Simulation summary

With r2SCAN+rVV10, we obtain for one Zr atom on free-standing monolayer 1H-MoTe2 with two Te vacancies, one in each face and as close as they can be (remark: not checked against measurements; a trap on the path costs more to leave; leaving the opening costs more) an energy barrier for passing through the monolayer from the landing site of 0.90 eV.